## In2AlP2As in P3m1
BEEF-vdW results
median photon energy of the optical transitions: 3.907 eV